Y2Au2Sn intermetallic [P42/mnm], (101) face, 10.7 Å thick film | HSE | calculated band gap 0.0 eV
Cd3SSe2 [P3m1], neutral Se vacancy (site 3 of 4), 36-atom cell | HSE | calculated widest gap near the Fermi level 1.773 eV | calculated gap between filled and empty levels 1.773 eV
indium gallium aluminum arsenide In4GaAl2As7 [Cm], neutral As vacancy defect (Vac_As) (site 4 of 7), periodic cell with 42 atoms | HSE | calculated gap between filled and empty levels 0.000 eV
Sn2GeSi [P-3m1] | MACE-MPA-0 (machine-learned potential) | formation energy 0.1 eV per atom